amorphous mixed oxide of indium, gallium and zinc in the atomic proportions 1:1:4, O atom (bonded to 1 Ga and 2 Zn; to 1 Ga and 3 Zn without the defect; 2.69 Å from the defect) at an O vacancy holding one H (charge +1; as H on metal; the missing O was bonded to 1 In, 1 Ga and 2 Zn; nearest metals Ga at 1.9 Å, Zn at 2.0 Å, In at 2.5 Å, Zn at 2.6 Å and Zn at 3.3 Å) by LAK on r2SCAN geometries (remark: such values missed their lab check; a learned potential made the glass; the sign means little, as η is near 1) => electric quadrupole coupling constant C_Q of the O-17 nucleus -1.80 MHz
reaction Zn(Me-amd)* → Zn* + Me-amd* on Ir(111), Me-amd: N,N'-dimethylacetamidinate by RPBE//rev-vdW-DF2 (remark: no saddle was found on the path) => activation energy along the proposed path, from the adsorbed reactant 0.00 eV